crystal & symmetry & system & functional & remark & result & expt. \\
\hline
α-BaHf(PO4)2 & - & - & r²SCAN+rVV10 & - & bulk modulus 64 GPa & - \\
ordered CdSn0.5Si0.5P2 & I-4 & - & a learned potential, quasi-harmonic to first order, on a structure that the potential relaxed and DFT didn't & - & mean linear thermal expansion at 300 K by a learned potential 4.4 10⁻⁶/K; mean linear thermal expansion from 300 to 1000 K by a learned potential 5.2 10⁻⁶/K; mean Grüneisen parameter at 300 K by a learned potential 0.64; thermal pressure coefficient at 300 K by a learned potential 1.02 MPa/K; thermal expansion along a at 300 K by a learned potential 6.2 10⁻⁶/K; thermal expansion along b at 300 K by a learned potential 6.2 10⁻⁶/K & - \\
Ni2Ge & P63/mmc & (11-20) surface, no spin & r²SCAN & - & surface energy 1.44 J/m2 & - \\
La3CuSnSe7 & P6_3 & - & an optimally tuned hybrid (PBE-based, with a spin-orbit correction) & - & computed excess of the least direct gap over the band gap, by the optimally tuned hybrid 0.08 eV & - \\
RbCaPO4 & P2_1/m & - & r²SCAN & - & volume 15.9 Å³/atom & - \\
tetragonal strontium molybdate(VI) & - & - & r²SCAN+U & - & density 4.69 g/cm³; energy above competing phases -251 meV/atom & density = 4.662 g/cm³ (298 K) \\
Pb4SnTeS4(11-20) & R3m & - & r²SCAN+rVV10 & perhaps lowered by a distortion & surface energy 0.53 J/m2 & - \\
Tc4Co11Ge5 & R-3m & - & r²SCAN & - & bulk modulus 219 GPa & - \\